DFT results

| compound | symmetry | case | functional | remark | result | measured |
|---|---|---|---|---|---|---|
| Ge3C | #115 | Ga_Ge center (site 2 of 4), 16.7% Ga | DFT-PBEsol | - | unit-cell parameter a 3.530 angstrom; c-axis length 10.85 angstrom | - |
| rubidium cadmium trifluoride | #221 | - | DFT-PBE | - | volume 18 Å³ per atom | - |
| α-vanadia | - | (010) slab, 17.5 Å film | DFT-PBEsol | - | CBM depth below vacuum 5.6 eV | V2O5 (Pmmn): electron affinity 6.46 eV |
| xenotime-type lutetium orthophosphate | - | (110) slab, 4.8 Å film | DFT-PBE | - | VBM depth below vacuum 7.5 eV | - |
| α-cristobalite SiO2 | P41212 | (001) surface, 10.7 Å film | Vashishta (force field) | - | surface energy γ 0.3 J/m^2 | SiO2 (amorphous): mean surface energy 0.259 J/m² (296 K, surface in air, HF solution calorimetry) |
| HfTaN2 | #187 | - | DFT-r2SCAN | - | DOS near EF (about ±0.4 eV) 0.332 states/eV per atom | - |
| Al4NiAg3 | R-3m | - | SevenNet-0 (machine-learned potential) | - | θD^el 275.5 K | - |
| W2MoS5Se | #8 | - | PET-OMat-S+D3(BJ) (machine-learned potential) | - | formation energy -0.9 eV atom⁻¹ | - |
| tetratantalum hafnium pentacarbide | #166 | N_C center (site 1 of 3), 20% N | DFT-PBEsol | - | DOS near EF (about ±0.4 eV) 0.291 states/eV per atom | - |
| InGaAlP3 | #156 | Cd_In center, 1 in 4 | r²SCAN+D3(BJ) | doubtful: it includes the strain energy of another functional's geometry | substitution energy E_sub 1.1 eV | - |
| YLuTa2O8 | P2 | - | vdW-DF-C09 | - | calculated largest eigenvalue gap in the neighborhood of the Fermi level 3.973 eV; calculated E_LUMO − E_HOMO 3.973 eV | - |
| Na2BrCl | P4/mmm | - | MACE-MPA-0 (machine-learned potential) | - | θD^el 249.8 K | - |
| O'3-NaNiO2 | C2/m | (100) surface, 5.0 Å film | DFT-r2SCAN | doubtful: the cells may differ in a second way, such as a distortion that only some of them made, so their differences needn't come from the stated change | largest atomic spin magnetic moment 0.631 Bohr magnetons | - |
| dicopper oxide | #67 | under +2.4% of biaxial strain in the (110) plane | DFT-PBE | - | calculated largest eigenvalue gap in the neighborhood of the Fermi level 0.366 eV; calculated E_LUMO − E_HOMO 0.366 eV | unstrained Cu2O (phase not stated): band gap 2.17 eV (2 K, direct, dipole-forbidden; yellow exciton series limit, exciton absorption spectrum) |
| TiMoTe2Se2 | - | two-dimensional (2D) nanosheet | DFT-PBE | - | average nearest-neighbour interatomic distance 2.599 angstrom; thickness t measured between outermost atomic centres 3.917 angstrom; unit-cell parameter a 6.907 angstrom; cell length b 6.964 angstrom; average distance from Se to its 3 nearest neighbors 2.553 angstrom; average distance from Te to its 3 nearest neighbors 2.785 angstrom | - |
| TiRuNiAl | P4mm | Sc substituting for Ti, 25% Sc | DFT-PBEsol | - | DOS near EF (about ±0.4 eV) 0.392 states/eV per atom | - |
| ordered Sc0.75Al0.25N | #221 | - | DFT-PBEsol | - | volume 11 Å³ per atom | - |
| SnSi5 | #157 | Si_Sn^{0} center, 36-atom cell, Si-rich | DFT-PBE | - | formation enthalpy 0.3 eV | - |
| zincblende gallium(III) nitride | - | C_N center, 1 in 16 | PBE+D3(BJ) | doubtful: it includes the strain energy of another functional's geometry | substitution energy E_sub 3.8 eV | - |
| Zr4GeSb7 | Pm | neutral Sb interstitial, 24-atom cell | DFT (LDA) | - | DOS near EF (about ±0.4 eV) 0.405 states/eV per atom | - |
| ordered Ga0.75Al0.25N | #8 | (010) slab, 7.9 Å film | DFT (LDA) | - | CBM depth below vacuum 4.2 eV | - |
| InGaPSb | Pmm2 | - | r²SCAN+D3(BJ) | doubtful: it includes the strain energy of another functional's geometry | E_mix (ref. Ga2PSb and In2PSb, both P-4m2) 21.84 meV/atom | - |
| Al3Zn | #221 | (111) slab, 11.6 Å film | DFT (LDA) | doubtful | DOS near EF (about ±0.2 eV) 0.440 states/eV per atom | - |
| ScGaAl2As4 | #139 | O_As center (next to 2 Al, 2 Ga and 2 Sc), 1 in 16 | DFT-PBEsol | - | DOS near EF (about ±0.4 eV) 0.317 states/eV per atom | - |